Computed values

When tetragonal (P42/nmc) ZrO2 co-doped with 6.25 at.% Al and 3.12 at.% W (cation basis) (stress-free, Zr29Al2WO64 SQS supercell, one configuration) is calculated with HSE06 on r²SCAN+rVV10 geometries (remark: not checked against measurements; the tetragonal cell is distorted, and is tetragonal only on average), the calculated E_g (counting any defect levels) is 4.4 eV.
When Sn-alloyed polar Pca2₁ HfO2 with Sn on 6.25% of cation sites ((111) epitaxial film, biaxial strain of -2%, alloy modelled by one Hf30Sn2O64 SQS, spatially uniform switching where the spacer layers turn polar and the polar layers turn into spacers) is calculated with HSE06 on r²SCAN+rVV10 geometries (remark: another path to the same state is lower), the calculated E_g (at the transition state) is 5.8 eV.
We ran PBEsol on tetragonal (P42/nmc) ZrO2 with Sc on 3.12% of the cation sites and H on 1.56% of the anion sites (stress-free, one quasi-random Zr31ScO63H cell) (remark: not checked against measurements) and found that its calculated E_g (counting any defect levels) is 3.8 eV.
We ran HSE06 on r²SCAN+rVV10 geometries on parallel-stacked bilayer WSi2N4 (AbBcBbA BcCaCcB) (under 2 GPa of vertical compressive stress, atomic planes lettered upward, capitals mark anions) (remark: not checked against measurements) and found that its calculated E_g is 2.5 eV.
We ran HSE06 on r²SCAN+rVV10 geometries on ZrO2 + 12.5 at.% Al (cation basis), orthorhombic Pbca, antipolar, with 3.12% of O sites empty to balance the dopant charge (in-plane cell vectors of the polar phase's (111) plane scaled by 0% biaxial strain, own orientation of lowest energy, one special quasi-random Zr28Al4O62 cell) (remark: not checked against measurements) and found that its calculated E_g (counting any defect levels) is 5.1 eV.
We ran HSE06 on vacancy-compensated Tm-doped HfO2 (monoclinic, P21/c) with 6.25% Tm on cation sites and 1.56% vacancies on O sites (stress-free, Hf30Tm2O63 SQS supercell, one configuration) (remark: not checked against measurements; 4f levels left out) and found that its calculated E_g (counting any defect levels) is 5.2 eV.
When polar orthorhombic (Pca21) HfO2 with Gd on 6.25% of the cation sites and compensating vacancies on 1.56% of the O sites ((111) film at +3% biaxial strain, one quasi-random Hf30Gd2O63 cell, lowest unconstrained path found for polarization reversal in 32 formula units) is calculated with HSE06 on r²SCAN+rVV10 geometries (remark: 4f levels left out), the calculated E_g (at the transition state) is 5.2 eV.
When wurtzite GaN with Be on 25% of the cation sites and Ge on 25% of the cation sites (stress-free, one quasi-random Ga24Be12Ge12N48 cell) is calculated with r2SCAN (remark: the same calculation in HSE06 missed its lab check), the calculated E_g (counting any defect levels) is 2.3 eV.
When w-AlN with 25% of the cation sites occupied by Mg and 25% by Hf (dopants filling adjacent c-planes in sequence) (Al24Mg12Hf12N48 supercell, zero stress) is calculated with HSE06 on r²SCAN+rVV10 geometries (remark: this method missed its lab check), the calculated E_g (counting any defect levels) is 3.1 eV.
We ran PBEsol on a CuInP2S6-type monolayer of AgSbP2S6 (relaxed from a polar start) (remark: not checked against measurements; another form is lower than the polar one) and found that its calculated E_g is 1.7 eV.
We ran HSE06 on wurtzite ZnO containing 4.17 at.% manganese relative to total cations (stress-free, Zn46Mn2O48 SQS supercell, one configuration) (remark: this method missed its lab check) and found that its calculated E_g (counting any defect levels) is 1.9 eV.
We ran r2SCAN on h-BN-like ZnO with 25% Ca substitution on the cation sublattice, layers constrained to be planar (in-plane lattice fixed to that of wurtzite (0001) at 0% biaxial strain, one Zn36Ca12O48 special quasirandom structure) (remark: the same calculation in HSE06 missed its lab check) and found that its calculated E_g (counting any defect levels) is 2.2 eV.
We ran HSE06 on r²SCAN+rVV10 geometries on polar orthorhombic (Pca21) Hf0.5Zr0.5O2 with La on 6.25% of the cation sites and W on 3.12% of the cation sites (stress-free, one quasi-random Zr15Hf14La2WO64 cell, lowest unconstrained path found for polarization reversal in 32 formula units) and found that its calculated E_g (at the transition state) is 4.5 eV.
When layered hexagonal AlN co-doped with 16.7 cat% Mg and 16.7 cat% Si, held flat (in-plane lattice fixed to that of wurtzite (0001) at -3% biaxial strain, one Al32Mg8Si8N48 special quasirandom structure) is calculated with HSE06 on r²SCAN+rVV10 geometries (remark: this method missed its lab check), the calculated E_g (counting any defect levels) is 4.0 eV.
We ran HSE06 on r²SCAN+rVV10 geometries on a perovskite cell of 8 CaTiO3 units with co-substitution of 4 Ca by La and 4 Ti by Sc (single quasirandom supercell with P1 symmetry at zero stress) (remark: not checked against measurements) and found that its calculated E_g is 4.1 eV.
We ran r²SCAN+rVV10 on layered hexagonal (held flat) AlN with Ca on 8.33% of the cation sites and Zr on 8.33% of the cation sites (clamped to the wurtzite phase's (0001) plane at -1% biaxial strain, one quasi-random Al40Ca4Zr4N48 cell) (remark: the same calculation in HSE06 missed its lab check) and found that its calculated E_g (counting any defect levels) is 2.0 eV.
When tetragonal (P42/nmc) Hf0.75Zr0.25O2 with Ge on 3.12% of the cation sites (stress-free, one quasi-random Hf23Zr8GeO64 cell) is calculated with HSE06 (remark: not checked against measurements), the calculated E_g (counting any defect levels) is 6.1 eV.
We ran PBEsol with spin-orbit coupling on an SnS-type monolayer of Ge2SSe (Ge and S above, Ge and Se below) (relaxed from a polar start) (remark: not checked against measurements) and found that its calculated E_g is 1.0 eV.
We ran HSE06 on r²SCAN+rVV10 geometries on wurtzite AlN co-doped with Zn (8.33% of cation sites) and Hf (8.33% of cation sites) ((0001) film, +2% biaxial strain, one Al40Zn4Hf4N48 SQS, lowest-barrier unconstrained switching path found, 48 f.u.) and found that its calculated E_g (at the transition state) is 3.6 eV.
When h-BN-like GaN with 8.33% Cr substitution on the cation sublattice, layers constrained to be planar (stress-free, Ga44Cr4N48 SQS supercell, one configuration) is calculated with HSE06 on r²SCAN+rVV10 geometries (remark: this method missed its lab check), the calculated E_g (counting any defect levels) is 2.5 eV.
When layered hexagonal AlN co-doped with 16.7 cat% Ga and 16.7 cat% Y, held flat (stress-free, Al32Ga8Y8N48 SQS supercell, one configuration) is calculated with r2SCAN (remark: the same calculation in HSE06 missed its lab check), the calculated E_g (counting any defect levels) is 2.5 eV.
We ran r²SCAN+rVV10 on Ruddlesden-Popper Sr4Zr3O10 ((001) film at 0% biaxial strain, space group P21/c) (remark: not checked against measurements; the Ruddlesden-Popper cell can't hold tilts that may lower it) and found that its calculated E_g is 4.3 eV.
We ran r²SCAN+rVV10 on wurtzite AlN co-doped with Mg (25% of cation sites) and W (8.33% of cation sites) (unstressed, one Al32Mg12W4N48 SQS, uniform polarity inversion across the flat-layer hexagonal state) (remark: an electronic state is unsure; a structure has almost no gap, so the k-mesh may be too coarse) and found that its calculated E_g (at the transition state) is 0.0 eV.
When polar orthorhombic (Pca21) ZrO2 with Ce on 6.25% of the cation sites (clamped to the polar phase's (001) plane at +3% biaxial strain, in its own lowest orientation, one quasi-random Zr30Ce2O64 cell) is calculated with LDA (remark: not checked against measurements), the calculated E_g (counting any defect levels) is 2.0 eV.